First-principles data

Q: What does DFT (LDA) give for As1 Cd2 Cl1 I2 Mg1 (Pm, monoclinic)?
A: The average volume per atom is 31.8 Å³/atom.

Task: estimate the vdW-DF-C09 result for Al1 Ba3 O1 (Pm-3m, cubic).
Answer: average volume per atom 31.5 Å³/atom

Q: What does PET-OMat-S (machine-learned potential) give for Ir1 Mo2 Rh1 (Cmmm, orthorhombic)?
A: The average volume per atom is 14.9 Å³/atom.

Task: estimate the DFT-HSE06 result for Mo2PtRh (Pmm2).
Answer: computed band gap 0.00 eV

Task: estimate the AM05 result for Pt5 Sb1 Zr1 (P4/mmm, tetragonal).
Answer: heat of formation -0.71 eV per atom

Task: estimate the HISS result for Ru6 Si1 Zn1 (P4/mmm, tetragonal) (remark: without LO-TO splitting).
Answer: maximum zone-center phonon frequency (no LO-TO splitting) 275 cm-1

Q: What does HSE12 give for K2Sn2PSb (P3m1) (on the lattice of Rb2Sn2PSb)?
A: The computed band gap is 0.70 eV.

Task: estimate the EV93 result for InB4PAs4 (I-4).
Answer: average electronic part of the relative permittivity 11.45 and long-wavelength index of refraction (isotropic average) 3.383